Computed values

[transition-state theory on optB88-vdW//r2SCAN+rVV10] methylated amorphous SiO2 (a model of SiOCH), with 2.8 Si-CH3 and 1.4 OH per nm², carrying the product of Ru(chd)(CO)3 → Ru(chd)(CO)2* + CO, reaction Ru(chd)(CO)2* + H2 → Ru(chd)(CO)2(H2) (which leaves the surface), 1.45 nm² surface unit cell, gas-phase pressure of 10 Pa (remark: not checked against measurements; one patch of a glass that a learned potential made; the slab may have a lower form): Arrhenius activation energy of the reaction from the adsorbed state at 250 °C = 0.36 eV, log10 of the first-order rate constant for reaction of the adsorbed species, in s⁻¹, at 250 °C = 8.6, log10 of the rate constant of the reverse reaction in s⁻¹ at 250 °C = 10.2, log10 of the desorption rate constant of the gaseous product in s⁻¹ at 250 °C = 12.2, log10 of the reactive sticking probability at 250 °C = -3.3